First-principles data

Crystal & Space group & Case & Theory & Remark & Result \\
\hline
monoclinic ZrO2 & P21/c & Sr on Zr's site next to Ta on Zr's site, in its lowest form at each charge & HSE & not checked against measurements & lowest principal value of the force dipole tensor at defect charge q = -1, Fermi level at the top of the valence band (positive when it dilates the crystal) 6.1 eV; second-largest principal value of the elastic dipole tensor P$_{ij}$ at q = -1 with the Fermi level at the valence band edge (positive sign for expansion) 11.5 eV; maximum eigenvalue of the elastic dipole tensor P$_{ij}$ for q = -1 and E$_{F}$ = E$_{VBM}$ (positive = expansive) 17.1 eV \\
the product complex of the gas-phase protolysis Ru(acac)2(CO)2 + HI → Ru(acac)I(CO)2 + Hacac & - & singlet; Hacac: acetylacetone (enol), acac: acetylacetonate & ωB97M-V//ωB97X-D3(BJ) & not checked against measurements & H$_{rel}$ (298 K, separated reactants as zero) -76.6 kJ/mol \\